Calculated properties

According to mBEEF, NaPrO2 (I41/amd, #141) has a magnetic moment per atom of 0.50 μB per atom.
According to HSE06, a (1 1 0)-oriented surface of TaVW4 (P4/mmm, #123) (8.9 Å film) has a calculated E_gap of 0.00 eV.
At the PBEsol level, Cu2C2N2SeS (Pm, #6) (remark: doubtful) shows an electron band mass of 1.71 mₑ.
According to r²SCAN+D3(BJ), Bi substituting for S (site 3 of 3) in HfS3 (P21/m) (1 in 24) has a cell length a of 5.200 angstrom, a lattice constant b of 3.592 angstrom, a c-axis lattice parameter of 9.045 angstrom, a ⟨d⟩ from the doped site to its 4 NNs of 2.925 angstrom and a relative change in volume per atom of 2.780 %.